Computed values

Compound; Space group; Case; Functional; Result
(100)-oriented Ta2NbGe2 surface; P4/mbm, tetragonal; 10.2-Å-thick slab; DFT-r2SCAN; "mean distance to the nearest neighbour 2.617 Å; distance between the film's outermost nuclei 8.959 Å; shortest distance between two atoms 2.572 Å"
ordered ZnS0.6Se0.4; Imm2, orthorhombic; -; DFT-HSE06; theoretical band gap 2.9 eV